DFT results

When Na2SeS [P63mc] is calculated with DFT (r2SCAN), the E_f is -1.00 eV/atom. We ran HISS on the (100) β-NaFeO2-type magnesium tin nitride surface (8.9 Å slab) and found that its electron affinity χ is 3.93 eV. When Se substituting for P in SrPd3P [Pm] (1 in 6) is calculated with hybrid DFT (HSE06), the DOS within ~0.4 eV of EF is 0.247 states/eV per atom. We ran rev-vdW-DF2 on a substitutional arsenic impurity at the sulfur site (next to 1 Ti and 2 Zr) in a sheet of TiZr3S8 (substituted fraction x = 1/24) (remark: doubtful: it includes the strain energy of another functional's geometry) and found that its ΔE_sub is 2.67 eV. When the (110) AgPd4Ca5 surface [P4/mmm, no. 123] (5.0 Å slab) is calculated with DFT-PBEsol, the surface formation energy is 0.71 J m-2. When SnGe4CSi2 [P1, no. 1] is calculated with GFN1-xTB (tight binding), the isotropic shear modulus μ (Hill approximation) is 39.62 GPa, the Young's modulus (Voigt–Reuss–Hill average) is 103.2 GPa, the maximum zone-centre phonon frequency ω_max of the modelled cell is 677.3 cm⁻¹, the ΔH_mix relative to SnGe5Si2 (I-4) and SnC5Si2 (I-4) is 68.05 meV/atom, the Hill-averaged Poisson ratio is 0.302 and the calculated Vickers hardness (empirical relation) is 5.983 GPa. We ran rev-vdW-DF2 on Ga2Pt2Ba [I4/mmm, no. 139] and found that its DOS within ~0.4 eV of EF is 0.545 states/eV per atom. When Sn2RhLa [Cmcm, no. 63] is calculated with hybrid DFT (HSE06) (remark: doubtful: it includes the strain energy of another functional's geometry), the E_f is -0.94 eV/atom. When a neutral vacancy on the platinum sublattice (site 1 of 4) in Pd2Pt9Ti [P4/mmm, no. 123] (24-atom supercell) is calculated with DFT-PBEsol, the DOS within ~0.4 eV of EF is 1.096 states/eV per atom. We ran PBEsol+D3(BJ) on neutral carbon in an interstitial position in ZnSr [Pnma, no. 62] (32-atom supercell) and found that its DOS within ~0.4 eV of EF is 0.807 states/eV per atom. When GaCu2AgS4 [Pmn2_1, no. 31] is calculated with DFT (r2SCAN), the length of lattice vector a is 7.609 Å, the b is 6.407 Å and the length of lattice vector c is 6.319 Å. When a substitutional lithium impurity at the silicon site (site 1 of 2) in silica [P2_12_12_1, no. 19] (substituted fraction x = 1/8) is calculated with DFT-PBEsol, the total spin magnetic moment of the cell is 3 μ_B and the largest local spin magnetic moment μ_spin is 0.611 μ_B. When a substitutional carbon impurity at the nitrogen site (next to 4 Ti and 2 W) in W2Ti2N3 [I4/mmm, no. 139] (substituted fraction x = 1/15) is calculated with r2SCAN+SOC (remark: doubtful: it includes the strain energy of another functional's geometry), the ΔE_sub is 1.21 eV. We ran r2SCAN+D3(BJ) on a substitutional sulfur impurity at the tellurium site (site 3 of 3) in In2Sb2Se3Te3 [P1, no. 1] (substituted fraction x = 1/9) (remark: doubtful: the cells may differ in a second way, such as a distortion that only some of them made, so their differences needn't come from the stated change) and found that its DOS within ~0.4 eV of EF is 0.125 states/eV per atom. When a (010) film of SrSn2Se3 (about 11 Å thick (on the ordered crystal's own axes), with Te for the outermost Se) is calculated with hybrid DFT (HSE06), the valence band maximum below the vacuum level is 4.75 eV. When the (100) surface of BaMgPtGe2 [I-4m2] (6.6 Å film) is calculated with DFT (LDA), the DOS within ~0.2 eV of EF is 0.598 states/eV per atom. When a neutral N interstitial in Ta2Ge [I4/mcm] (24-atom cell, Ta-rich) is calculated with PET-OMat-S (machine-learned potential), the formation enthalpy is -0.70 eV. When CoCuK2H6 [P-3m1, no. 164] is calculated with HLE17, the electron band mass is 1.01 mₑ. We ran DFT (r2SCAN) on K substituting for La (3-fold site) in La5Pt2Sn [Fmmm] (1 in 20) and found that its length of lattice vector a is 11.71 Å, its b is 11.69 Å, its length of lattice vector c is 14.06 Å, its mean distance between the dopant and its 3 nearest neighbours is 3.400 Å and its change in cell volume per atom is 0.642 %. We ran DFT-PBEsol on a (001) thin film of Ni6PdFe2 (≈7-Å-thick layer with the outermost Ni substituted by Co, indices in the ordered crystal's lattice basis) and found that its net magnetization is 1.38 Bohr magnetons per atom. We ran r2SCAN+SOC on the (010) surface of WAs2 [C2/m] (9.9 Å film) and found that its work function is 4.86 eV. When a neutral vacancy on the hydrogen sublattice (site 2 of 2) in K3H2GeNO3 [P-1, no. 2] (40-atom supercell) is calculated with hybrid DFT (HSE06), the calculated largest gap near EF is 2.739 eV, the calculated energy gap between occupied and unoccupied states is 2.739 eV, the total spin magnetic moment of the cell is 1 μ_B and the largest local spin magnetic moment μ_spin is 0.292 μ_B. When a substitutional aluminum impurity at the tin site in SnSe5 [C2/m, no. 12] (substituted fraction x = 1/6) is calculated with HSE06+D3(BJ) (remark: doubtful: it includes the strain energy of another functional's geometry), the ΔE_sub is -0.58 eV. We ran hybrid DFT (HSE06) on the (010) BiMnCa2O6 surface [C2/m, no. 12] (5.6 Å slab) (remark: not the ground state; doubtful: it includes the strain energy of another functional's geometry) and found that its surface formation energy is 0.72 J m-2.